Simulation summary

Compound & Symmetry & System & Method & Result \\
\hline
CaNi8Zn15 & Cm & - & r2SCAN & crystallographic density Dx 7.58 g/cm³; cohesive energy 2.73 eV per atom; density of states at the Fermi level 0.389 per eV per atom \\
Ca5Mg4(AsO4)6 & I4122 & - & r2SCAN & total magnetic moment per atom 0.0 μB per atom \\
Zn3AlAsS3 & Pmn2_1, No. 31 & - & r2SCAN & ΔHf -0.9 eV per atom \\
Sc2HfN3 & P-3m1, No. 164 & - & r2SCAN & modulus of elasticity in shear 175 GPa; Young modulus 420 GPa \\
ZrIn2 & I41/amd & (114) surface & r2SCAN & E_surf 1.1 J/m2 \\
WSeCl4 & I4, No. 79 & - & r2SCAN+rVV10 & ΔHf -0.9 eV per atom \\
NbVO5 & Pnma & (011) surface & r2SCAN & E_surf 0.5 J/m2 \\
TiP-type ZrAs & - & (10-11)-oriented surface & r2SCAN & E_surf 1.3 J/m2 \\
La2SiO3S2 & I4/m, No. 87 & - & r2SCAN & V/N 18 Å³/atom \\
Sr4Sn2MoO10 & P2_1/c, No. 14 & - & r2SCAN & crystallographic density Dx 6.00 g/cm³; formation energy ΔEcp relative to the most competing phases 28 meV per atom; cohesive energy 5.39 eV per atom \\
NaLiCaI4 & Pnma, No. 62 & - & HSE06 & theoretical E_gap 5.0 eV \\
Ca6CoVN6 & R3, No. 146 & - & r2SCAN & ΔHf -1.1 eV per atom \\